Within HSE06, the point defect Sr$_\text{Ga}$ in wurtzite GaN in #186 (in the q = -1 charge state) (remark: from a small supercell, whose images affect the defect strongly) is found to have a d(Sr–N) for the 3 closest N atoms of 2.29 Å, a force constant k of the Sr–N stretch (3 nearest N atoms) of 9.1 eV/Å², a distance between Sr and its 4th closest N neighbour of 2.33 Å and a Sr–N stretching force constant for the 4th nearest N atom of 7.8 eV/Å².